Calculated properties

We ran rev-vdW-DF2 with spin-orbit coupling on a parallel bilayer of GaSe-type InS in AbbA BccB stacking (sites lettered from the bottom, anions in capitals) (remark: not checked against measurements) and found that its site-averaged interlayer electrostatic potential difference φ_upper − φ_lower is 9.5 mV.
When an anti-aligned MgI2 bilayer in the AbC AcB registry (sites lettered from the bottom, anions in capitals) is calculated with HSE06 on r2SCAN+rVV10 geometries (remark: not checked against measurements), the site-averaged interlayer electrostatic potential difference φ_upper − φ_lower is 4.2 mV.
When bilayer GaSe-type Ga2SeTe, AbbA BccB stacking, top layer flipped relative to the bottom one so that Se faces Se, top layer Se-Ga-Ga-Te from the bottom (sites lettered from the bottom, anions in capitals) is calculated with HSE06 on r2SCAN+rVV10 geometries (remark: not checked against measurements), the site-averaged interlayer electrostatic potential difference φ_upper − φ_lower is -7.0 mV.
We ran HSE06 on r2SCAN+rVV10 geometries on bilayer GaSe-type In2SSe, AbbA BccB stacking, top layer flipped relative to the bottom one so that S faces S, top layer S-In-In-Se from the bottom (sites lettered from the bottom, anions in capitals) (remark: not checked against measurements) and found that its site-averaged interlayer electrostatic potential difference φ_upper − φ_lower is 36.3 mV.